{"compound": "gaseous W(CO)4(OH2)", "system": "name: aquatetracarbonyltungsten", "method": "binary-encounter-Bethe (BEB) theory on G0W0 levels//ωB97X-D3(BJ)", "remark": "not checked against measurements", "total electron ionization (EI) cross-section maximum [Å²]": 22.1, "electron energy at the ionization cross section maximum [eV]": 81}
{"compound": "amorphous In-Ga-Zn-O (In:Ga:Zn = 2:3:1)", "system": "O atom (bonded to 2 In and 1 Ga; to 3 In and 1 Ga without the defect; 2.91 Å from the defect) at interstitial H (charge +1; as a hydroxyl; nearest metals Ga at 2.6 Å, Zn at 2.6 Å, In at 2.7 Å, In at 2.7 Å and In at 2.7 Å)", "method": "HSE06 on r2SCAN geometries", "remark": "such values missed their lab check; a learned potential made the glass; the structure isn't a minimum in HSE06; includes a lasting rearrangement of the glass", "¹⁷O QCC (C_Q) [MHz]": 3.68}
{"compound": "C2H5 adsorbed on Ru(0001) precovered with 1.3 PhEt per nm²", "system": "1.59 nm² cell, PhEt: ethylbenzene", "method": "rev-vdW-DF2", "remark": "this method missed its lab check on clean surfaces", "energy of formation from CH₄(g) and H₂(g) [eV]": 0.94}
{"compound": "HfZrO₄", "space_group": "#7", "system": "Ag dopant on a Hf site, polar orthorhombic phase, Hf and Zr in alternate (001) planes, charge +1, spin 1, about C1 symmetry, nucleus: Zr with 7 O at 2.02 to 2.26 Å, 4.37 Å from the atom with the most spin", "method": "hybrid DFT (HSE06)", "remark": "hardly checked against measurements for such a metal; a lower, rearranged state exists; the isotropic part lacks core polarization", "Zr-91 spin-dipolar hyperfine constant A_dip (A∥ = A_iso + 2A_dip) [MHz]": -0.37}
{"compound": "fluorinated m-HfO₂(001) with 7.6 bridging F/nm²", "system": "surface Hf atom (bonded to 4 O and 2 F, and to C of the adsorbate; 1.0 Å below the adsorbate-free surface's top heavy atom) beside intact adsorbed C2H4, coverage 0.95 × 10¹⁴ cm⁻²", "method": "r2SCAN ΔSCF on r2SCAN+rVV10 geometries", "remark": "its lab check passed, but had no case like this; one of several forms of this termination; the surface is metastable, as it has a lower form; its calibration, in a metal, may not carry over; less sure for a transition metal in a compound", "BE(Hf 4f7/2) relative to E_vac of the surface prior to adsorption (single-line experimental calibration) [eV]": 22.73}
{"compound": "monoclinic ZrO₂", "space_group": "#14", "system": "Te dopant on an O site, charge -1, spin 1/2, on the O site with 3 Zr at a mean 2.09 Å, about C1 symmetry, nucleus: Zr with 7 O at 2.06 to 2.26 Å, 3.22 Å from the atom with the most spin", "method": "DD-PBE0 on HSE06 geometries", "remark": "hardly checked against measurements for such a metal; much of the isotropic part may be the PAW potential's error; the isotropic part is numerically unsure by about 3 MHz; the orbital term is left out, and may be large; the isotropic part lacks core polarization", "isotropic hyperfine parameter a for zirconium-91 [MHz]": 6.55}
{"compound": "amorphous In-Ga-Zn oxide (In:Ga:Zn = 3:2:1)", "system": "In atom (bonded to 5 O; 2.73 Å from the defect) at interstitial H (charge +1; as a hydroxyl; nearest metals Ga at 2.5 Å, In at 2.6 Å, In at 2.7 Å, In at 2.8 Å and In at 2.8 Å)", "method": "DFT (r2SCAN)", "remark": "not checked against measurements; a learned potential made the glass; without the cell's charged background, about 0.2 eV higher per unit of positive charge; with the core hole its sign may differ", "initial-state indium 1s core-electron binding energy minus its mean value in the film without defects [eV]": 0.32, "In 1s BE shift (initial state only, same atom, defective minus pristine) [eV]": 0.14}
{"compound": "gaseous ClF5", "system": "name: chlorine pentafluoride", "method": "binary-encounter-Bethe (BEB) theory on G0W0 levels//ωB97X-D3(BJ)", "remark": "this method missed its lab check", "total electron ionization (EI) cross-section maximum [Å²]": 8.86}